DFT results

1. tetragonal intermetallic ScMgZr (P4/nmm): r2SCAN quadrupole coupling size (Mg) 0.209 MHz, highest NQR line (Mg) 0.063 MHz, field gradient Vzz (Zr) 1.47 ×10²¹ V/m², field gradient's asymmetry (Zr) 0.00, quadrupole coupling size (Zr) 6.27 MHz, highest NQR line (Zr) 1.88 MHz
2. Ca2NiIrSn2 (Ibam): r2SCAN quadrupole coupling size (Ni) 12.8 MHz, highest NQR line (Ni) 6.39 MHz, field gradient Vzz (Sn) -1.23 ×10²¹ V/m², field gradient's asymmetry (Sn) 0.20
3. rhombohedral rubidium magnesium zinc phosphide (RbMg₂Zn₂P₃) (R-3m): r2SCAN quadrupole coupling size (Mg) 10.2 MHz, highest NQR line (Mg) 3.05 MHz, field gradient Vzz (Zn) -5.31 ×10²¹ V/m², field gradient's asymmetry (Zn) 0.00, quadrupole coupling size (Zn) 15.7 MHz, highest NQR line (Zn) 4.70 MHz
4. orthorhombic intermetallic SrAu₂Al (Pnma): r2SCAN quadrupole coupling size (Al) 4.84 MHz, highest NQR line (Al) 1.43 MHz
5. orthorhombic intermetallic CaMg₂Ga₆ (Immm): r2SCAN quadrupole coupling size (Mg) 3.97 MHz, highest NQR line (Mg) 1.18 MHz
6. monoclinic Sr₂Co₂Si₂C (C2/m): r2SCAN quadrupole coupling size (Co) 30.4 MHz, highest NQR line (Co) 6.10 MHz, field gradient Vzz (Si) 3.55 ×10²¹ V/m², field gradient's asymmetry (Si) 0.75, field gradient Vzz (C) -3.82 ×10²¹ V/m², field gradient's asymmetry (C) 0.04
7. cubic niobium cobalt boride (Nb₂Co₆B) (Fm-3m): r2SCAN quadrupole coupling size (Co) 15.9 MHz, highest NQR line (Co) 3.05 MHz, field gradient Vzz (B) 0.12 ×10²¹ V/m², field gradient's asymmetry (B) 0.00, quadrupole coupling size (B) 0.113 MHz, highest NQR line (B) 0.057 MHz
8. BaSrCl4 (R-3m): r2SCAN+rVV10 quadrupole coupling size (Sr) 3.08 MHz, highest NQR line (Sr) 0.514 MHz
9. tetragonal Rb₂ReBr₅F (I4mm): r2SCAN+rVV10 quadrupole coupling size (Re) 721 MHz, highest NQR line (Re) 216 MHz, field gradient Vzz (F) 11.2 ×10²¹ V/m², field gradient's asymmetry (F) 0.00
10. monoclinic sodium manganese indium bromide (NaMn₂InBr₆) (C2/c): r2SCAN+U+rVV10 quadrupole coupling size (Mn) 19.0 MHz, highest NQR line (Mn) 5.33 MHz, field gradient Vzz (In) -2.15 ×10²¹ V/m², field gradient's asymmetry (In) 0.89, quadrupole coupling size (In) 40.1 MHz, highest NQR line (In) 6.24 MHz
11. CoRuAlSi (Pmmm): r2SCAN quadrupole coupling size (Ru) 17.0 MHz, highest NQR line (Ru) 5.09 MHz, field gradient Vzz (Al) 1.26 ×10²¹ V/m², field gradient's asymmetry (Al) 0.67, quadrupole coupling size (Al) 4.46 MHz, highest NQR line (Al) 1.25 MHz
12. eta-Nb₃Fe₃N (Fd-3m): r2SCAN quadrupole coupling size (N) 0.168 MHz, highest NQR line (N) 0.126 MHz